DFT results

[DD-RSH-CAM] zinc-blende ZnS (F-43m, cubic), Zn-site Pd: distance from the Pd atom to its nearest neighbour, S (charge -2) = 2.30 Å, displacement of the Pd atom from the lattice site (charge -2) = 0.74 Å
[r2SCAN] amorphous In-Ga-Zn-O (In:Ga:Zn = 1:2:1), Zn atom (bonded to 4 O; 3.25 Å from the defect) at an O vacancy (charge +2; the missing O was bonded to 2 Ga and 1 Zn; nearest metals Ga at 1.9 Å, Zn at 2.3 Å, Ga at 2.6 Å, Zn at 3.2 Å and Zn at 3.2 Å) (remark: such values missed their lab check; a learned potential made the glass; the sign means little, as η is near 1): quadrupole coupling C_Q of ⁶⁷Zn = 27.9 MHz, field-gradient asymmetry η = 1
[r2SCAN] amorphous In-Ga-Zn oxide (In:Ga:Zn = 2:1:3), Ga atom (bonded to 4 O; to 5 O without the defect; 2.41 Å from the defect) at an O vacancy (charge +2; the missing O was bonded to 1 In, 1 Ga and 2 Zn; nearest metals Zn at 2.1 Å, Zn at 2.3 Å, In at 2.4 Å, Ga at 2.4 Å and Zn at 3.3 Å) (remark: such values missed their lab check; a learned potential made the glass): quadrupole coupling C_Q of ⁷¹Ga = -14.3 MHz, field-gradient asymmetry η = 0.88
[r²SCAN on HSE06 geometries] cubic GaAs, pair made of As-site Te and a Ga monovacancy, charge -1, spin 1/2, about Cs symmetry, nucleus: Ga with 4 As at 2.45 to 2.48 Å, 2.45 Å from the atom with the most spin, mean of 2 alike (remark: sensitive to the k-mesh): net spin on the atom (in its Voronoi cell) = 0.016 electrons
[LAK on r²SCAN geometries] amorphous oxide of In and Zn in the atomic ratio 1:3, Zn atom (bonded to 3 O; to 4 O without the defect; 2.46 Å from the defect) at an O vacancy holding one H (charge +1; as H on metal; the missing O was bonded to 1 In and 3 Zn; nearest metals Zn at 1.7 Å, Zn at 2.2 Å, In at 2.2 Å, Zn at 2.5 Å and Zn at 3.2 Å) (remark: such values missed their lab check; a learned potential made the glass): quadrupole coupling C_Q of ⁶⁷Zn = 51.8 MHz
[r²SCAN-D4//ωB97X-D3(BJ)] product complex of the gas-phase protolysis Rh(EtCp)(CO)2 + CH3OH → Rh(CH3O)(CO)2 + EtCpH, singlet; EtCpH: 1-ethylcyclopentadiene (remark: not checked against measurements): enthalpy at 298 K relative to the separated reactants = 51.8 kJ/mol
[r2SCAN] P vacancy near the pseudomorphic In0.5Ga0.5As/InP(001) interface, 2.3 Å into the InP from interface 1, at a site bonded to 4 In, Fermi level at the VBM of In0.5Ga0.5As, against black P (remark: one site in one model; not checked against measurements): formation energy (charge +3) = 3.45 eV, formation energy (charge +2) = 3.17 eV, formation energy (charge +1) = 2.47 eV, formation energy (charge 0) = 2.86 eV, formation energy (charge -1) = 3.15 eV
[r2SCAN] tetragonal GeO2, pair made of Ge-site Al and O-site N, charge +4, C1 symmetry, atom: the defect's N, with 2 O as neighbours (remark: the defect has a further local mode, which wasn't calculated; further local modes may be missing): single-atom (Einstein) wavenumber (stiffest axis, with all other atoms held) = 972 cm-1, single-atom (Einstein) wavenumber (middle axis, with all other atoms held) = 951 cm-1, single-atom (Einstein) wavenumber (softest axis, with all other atoms held) = 432 cm-1
[one-shot HSE06 on r²SCAN+rVV10 orbitals and geometries] substrate-free ZrO2 film with a thickness of 6 cation layers, cut parallel to the (100) plane of the polar Pca21 crystal, polar axis along c, 1×2 cell, no passivation, 1 Zr replaced by Ba with 1 vacant O site(s) per 51 Å² cell, dopants in the middle layers (remark: not checked against measurements; the k-mesh can miss a band edge): ionisation energy (face with the higher vacuum level) = 8.34 eV, ionisation energy (face with the lower vacuum level) = 7.52 eV, electron affinity (face with the higher vacuum level) = 3.85 eV, electron affinity (face with the lower vacuum level) = 3.03 eV, computed band gap (counting any surface states) = 4.49 eV
[PBEsol ΔSCF on r²SCAN geometries] metal-insulator-metal stack (amorphous Al2O3, TiN(001) electrodes, O excess of 5.2 atoms/nm²), O atom (bonded to 4 Al at 1.84 to 2.18 Å; 2.9 Å from the defect's centre; 5.0 Å into the amorphous Al2O3 from the electrode's outer plane) at an O vacancy (2.1 Å into the amorphous Al2O3 from the electrode's outer plane) in a stack (remark: atoms' shifts narrowly missed their lab check; one small model of the interface; the stack has a lower, rebuilt form): core-level O 1s binding-energy shift (relative to the same atom without the defect) = 1.02 eV, initial-state part of the O 1s shift (relative to the same atom without the defect) = 1.30 eV, final-state (screening) part of the O 1s shift (relative to the same atom without the defect) = -0.28 eV
[r²SCAN on HSE06 geometries] hexagonal GaN, pair made of Ga-site Al and Ga-site Mn, charge -1, spin 5/2, about C1 symmetry, nucleus: Ga with 4 N at 1.90 to 1.96 Å, 3.2 Å from the atom with the most spin (remark: the isotropic part lacks core polarization; in a test radical the isotropic part was over 25% off the all-electron value): isotropic ⁶⁹Ga hyperfine coupling a = 10.1 MHz, axial ⁶⁹Ga hyperfine coupling b (A∥ = a + 2b) = 0.54 MHz
[r2SCAN] amorphous oxide of In and Ga in the atomic ratio 3:1, O atom (bonded to 2 In and 1 Ga at 1.85 to 2.09 Å), quenched sample no. 7, free of defects (remark: such values missed their lab check; a learned potential made the glass): quadrupole coupling C_Q of ¹⁷O = -3.77 MHz, field-gradient asymmetry η = 0.84